Computed values

| Crystal | Symmetry | System | Functional | Remark | Defect–dislocation interaction energy, attraction counted as positive, Fermi energy 0.23 eV above the valence band edge [eV] | Defect–dislocation interaction energy, attraction counted as positive, Fermi energy 0.93 eV above the valence band edge [eV] |
|---|---|---|---|---|---|---|
| Si (silicon) | Fd-3m, No. 227 | H_i at the Lomer dislocation, Burgers vector 1/2⟨110⟩, line along ⟨110⟩, glide plane (001), core structure: 5/7 ring, one defect per 15.4 Å of line | HSE06 on r2SCAN geometries | the same calculation in r2SCAN missed its lab check; the crystal between the cell's cores is strongly sheared | 0.62 | 0.86 |